DFT results

Substitutional As on the Ge site (As_Ge) in CuTiGe (Pnma) (25% As) was studied in r²SCAN, where its lattice constant a equals 6.317 Å, its lattice constant b equals 3.707 Å, its lattice constant c equals 7.372 Å, its mean distance from the doped site to its 9 nearest neighbours equals 2.562 Å and its change in volume per atom equals 0.132 %.
Within PET-OMAD-S (machine-learned potential), substitutional Be on the Ge site (Be_Ge) (10-fold site) in Nb5Ge3 (Fmmm) (1 in 12) is found to have a substitution energy of 1.56 eV.
Within SCAN, BaSn2O3 (Cmcm) is found to have a volume of 20.7 Å³/atom.
A neutral O vacancy (V_O) (5-fold site) in Ba2CuZnO4 (P4/mmm) (32-atom cell) was studied in HISS, where its density of states within about 0.4 eV of the Fermi level equals 0.077 states/eV per atom.